Computed values

Task: estimate the optB88-vdW on rev-vdW-DF2 geometries result for an ordered monolayer of the carboxylic acid C7HF5O2 (R-COOH → RCOO* + ½ H2, R = pentafluorophenyl) on clean tantalum (110) surface (2-molecule cell, 3.26 molecules/nm²) (remark: not checked against measurements; noisy by about 0.05 eV).
Answer: substrate work function before coating 4.98 eV